r2SCAN+D3(BJ) predicts that monoclinic AlGa2In3P6 (#8) has a hole conductivity effective mass (directional harmonic mean) of 0.235 m_0.

vdW-DF-cx gives tetragonal Ti2PbSrO6 (#123) ((001) plane strained biaxially by -3%) (remark: doubtful) a hole conductivity effective mass (directional harmonic mean) of 0.715 m_0.

AM05 gives InGaN2 (P3m1) (-3% biaxial strain in the (11-20) plane) a hole conductivity effective mass (directional harmonic mean) of 0.185 m_0, an E_strain of 20.41 meV/atom and a half-trace of the in-plane stress tensor (compression negative) of -7.925 GPa.

PBEsol gives tetragonal ordered Hf0.25Zr0.5Ti0.25O2 (#111) ((001) plane strained biaxially by +1.5%) (remark: doubtful) a hole conductivity effective mass (directional harmonic mean) of 2.304 m_0.

LAK gives trigonal ordered In0.125Ga0.875Sb (#156) a hole conductivity effective mass (directional harmonic mean) of 0.152 m_0.

LDA predicts that trigonal ordered MoSe0.5Te1.5 (#156) ((0001) plane strained biaxially by -1.2%) has a hole conductivity effective mass (directional harmonic mean) of 1.682 m_0.

PBEsol predicts that Lu2C2O7 (C2/m) (remark: doubtful) has a hole conductivity effective mass (directional harmonic mean) of 1.883 m_0.

PBEsol+D3(BJ) gives rock-salt magnesium monoxide (+1.5% uniaxial deformation along [111]) a hole conductivity effective mass (directional harmonic mean) of 0.843 m_0, an E_strain of 2.216 meV/atom and a longitudinal stress in uniaxial tension (+) or compression (−) of 5.084 GPa.

LAK predicts that rhombohedral sodium metabismuthate (#161) (starting from the R3c structure) has a hole conductivity effective mass (directional harmonic mean) of 7.260 m_0.

PBE predicts that hexagonal Al2GaN3 (#186) (shear strain of +1.8% between the [1-100] and [0001] directions) has a hole conductivity effective mass (directional harmonic mean) of 0.801 m_0, an E_strain of 1.127 meV/atom and a shear stress of 1.816 GPa.

PBE predicts that tetragonal Sn2PbBaO6 (#123) ([110] axis strained by -3%, remaining dimensions unchanged) (remark: doubtful) has a hole conductivity effective mass (directional harmonic mean) of 1.422 m_0.

PBEsol gives a nanosheet of butter of arsenic a hole conductivity effective mass (directional harmonic mean) of 2.722 m_0.